At the AFQMC level, cubic BAs shows a cohesive energy E$_{c}$ of 4.630 eV/atom.
According to AFQMC, NaBeP (P-6m2) has a cohesive energy E$_{c}$ of 3.269 eV/atom.
According to AFQMC, K$_{2}$CsTeH (P4/mmm) has a cohesive energy E$_{c}$ of 2.248 eV/atom.
At the AFQMC level, zinc-blende CdTe (F-43m) shows a cohesive energy E$_{c}$ of 2.294 eV/atom. Experimentally, it has a cohesive energy of 99 kcal/mol (ZnS type, atomization enthalpy at 298 K, thermochemical cycle).
At the AFQMC level, KRbH$_{2}$Cl$_{4}$ (I422) shows a cohesive energy E$_{c}$ of 2.913 eV/atom.
At the AFQMC level, GaAuS$_{2}$ (R$\bar{3}$m) shows a cohesive energy E$_{c}$ of 3.620 eV/atom.
According to AFQMC, AgGaSe2 (P-4m2) has a cohesive energy E$_{c}$ of 3.258 eV/atom. As measured, AgGaSe2 (I-42d) has a cohesive energy of 3.651 eV per atom (mass spectrometry).
At the AFQMC level, γ-H4NBr (P4/nmm) shows a cohesive energy E$_{c}$ of 3.199 eV/atom.